DFT results

With HSE06 on r²SCAN geometries, we obtain for an In atom (bonded to 5 O; 3.41 Å from the defect) at interstitial H (charge -1; as H on metal; nearest metals Ga at 1.6 Å, In at 2.7 Å, Ga at 2.7 Å, Ga at 2.9 Å and Zn at 2.9 Å) in underdense amorphous InGaZnO4 of density 5.24 g/cm³ (remark: such values missed their lab check, which had only other elements; a learned potential made the glass; usually not the lowest form at this charge) a ¹¹⁵In NQCC (C_Q) of 259 MHz.
With rev-vdW-DF2, we obtain for Ti in place of one Cu atom 2.5 Å below the Cu(110) surface a vertical position of Ti above the clean surface's outermost atoms of -2.39 angstrom, a distance of Ti from the ideal lattice position of 0.08 angstrom, a shortest d(Ti–Cu) of 2.48 angstrom, a net charge on titanium (Bader partitioning) of 1.23 e and a max. host atom displacement of 0.09 angstrom.
With LDA, we obtain for HfO2:Sr (Pca2₁, 3.12% cation-site substitution, 1.56% of O sites vacant for charge balance) ((111) film, +1% biaxial strain, Hf31SrO63 SQS cell, single domain, axis 1 = long axis, axis 3 ∥ P (fluorite reference)) (remark: not checked against measurements) a piezoelectric modulus d33,f of a laterally clamped film along the surface normal of -1.31 pm/V.
Calculations on As on Te's site in α-GeTe (R3m) with HSE06 + a hydrogenic model with r²SCAN's band mass (remark: spin-orbit coupling matters here, and is left out; this method missed its lab check) yield a trap level Et − Ev (0/-1) of 0.00 eV and a trap depth Ec − Et (0/-1) of 0.73 eV.
With optB88-vdW//rev-vdW-DF2, we obtain for adsorbed Ta(HI)NI3 on ε-TaN(10-11) (N termination) (remark: the same calculation in rev-vdW-DF2 missed its lab check; some starts fell apart, so it may be short-lived) an energy of formation from Ta(s), HI(g), NH3(g) and H2(g) of -7.24 eV.
With r²SCAN-D4/SMD//B3LYP-D4 with no outer waters and a literature proton hydration energy, we obtain for the aqueous equilibrium C2H10N2²⁺ ⇌ C2H9N2⁺ + H⁺ (ligand, in any protonation state: ethylenediamine) (remark: the same calculation in ωB97M-V/SMD missed its lab check; the method's mean absolute error on like measurements is 3.4 log units) an acidity constant pK_a at 25 °C of 4.7.
With r²SCAN + Boltzmann transport with a constant mean free path, we obtain for YNiIn2 (Cmcm, no. 63) (r²SCAN meta-GGA geometry, axes labelled b, c, a from longest to shortest) (remark: this method missed its lab check) an apparent carrier density 1/(e·abs(⟨RH⟩)) at 295 K of 1.74 ×10²² cm⁻³ and a carrier Hall mobility normalised to a mean free path of 1 nm at 295 K of 1.87 cm2/V·s.
Calculations on the point defect Au_{i} in β-Si3N4 (P63/m, no. 176) (charge -2, spin 1/2, about Cs symmetry, nucleus: Si with 4 N at 1.78 to 1.89 Å and 1 Si at 2.47 Å, with the most spin, mean of 2 alike) with r²SCAN on HSE06 geometries (remark: this charge is never the stable one; the isotropic part lacks core polarization) yield a Si-29 contact hyperfine constant of -214 MHz and an A_dip(²⁹Si) (A∥ = A_iso + 2A_dip) of -24.0 MHz.
With CCSD(T)//PBE0-D3(BJ), we obtain for the gas-phase reaction GaH → Ga + H (remark: not checked against measurements) a bond strength as the dissociation enthalpy at T = 298 K of 274.3 kJ/mol.
With r2SCAN, we obtain for polar orthorhombic (space group No. 29) HfO2 co-substituted with Y (6.25% of cation sites) and Gd (6.25% of cation sites) plus compensating O-site vacancies (3.12% of O sites) (stress-free, one Hf28Y2Gd2O62 SQS, monodomain, 1 = long axis, 3 = polarization direction with fluorite as the nonpolar reference) (remark: not checked against measurements) an elastic stiffness constant C11 of 338 GPa, an elastic stiffness constant C22 of 378 GPa, an elastic stiffness constant C33 of 384 GPa, an elastic stiffness constant C23 of 131 GPa, an elastic stiffness constant C13 of 110 GPa and an elastic stiffness constant C12 of 141 GPa.
Calculations on the etch step HBr(g) → Br (on 1 Ru) + H (on 1 O) (HBr splitting its H-Br bond, starting over Ru and O) on Ru(0001), with a quarter layer of O in hcp hollows (2×2) (1.01 nm² cell) with r²SCAN+rVV10 yield a zero-point energy contribution to the adsorption energy prior to reaction of 0.04 eV and a difference in zero-point vibrational energy between the product and the separated reactants of 0.13 eV.
With r²SCAN with semicore states, we obtain for an O atom (bonded to 3 In and 1 Ga at 1.84 to 2.30 Å) in amorphous In-Ga oxide (In:Ga = 1:1) (defect-free, quenched sample 3) (remark: such values missed their lab check; a learned potential made the glass) a ¹⁷O C_Q of -2.13 MHz.
Calculations on the fourth transition state in the aqueous cleavage of the Si-N bond of Si(NH2)3-N(SiH3)2 (a cluster model of silicon nitride) by water (helped by H2PO4⁻) (3 further explicit waters, etchant at 1 mol/L, associative path; at this point: Si-N breaks) with ωB97M-V/SMD//B3LYP-D4 yield a WBI(Si–N_leaving) of 0.22, an IAO-derived charge of the silicon center of 1.74 e and an intrinsic atomic orbital (IAO) charge of the departing nitrogen of -1.13 e.
With B3LYP-D4/C-PCM, we obtain for the aqueous species Si(OSiH3)3–OSiH3 (bond at the dash intact, prior to any attack) a distance between the central Si and the leaving O of 1.620 angstrom.
With r²SCAN-D4//ωB97X-D3(BJ), we obtain for gaseous W(OH)2 (name: dihydroxotungsten) (remark: not checked against measurements; a ground state's spin is unsure) an ionisation energy (vertical) of 6.63 eV, an adiabatic ionisation energy of 6.60 eV and an adiabatic electron affinity (EA_a) of 0.53 eV.
Calculations on Ge (Fd-3m) with In on 0.781% of the Ge sites (3.4×10²⁰ cm⁻³) (periodic array of neutral dopants, at the undoped r2SCAN lattice, no spin-orbit coupling, conduction band edge taken at L) with TASK on r²SCAN geometries (remark: the same calculation in HSE06 missed its lab check) yield an increase in the absorption threshold energy on adding the same number of holes to the undoped host in jellium of 0.454 eV, an optical effective mass of the undoped host with the same number of holes in a jellium background of 0.250 m₀ and a bare plasma frequency ωp of the pristine host at equal hole density in a uniform neutralising background of 1.37 eV.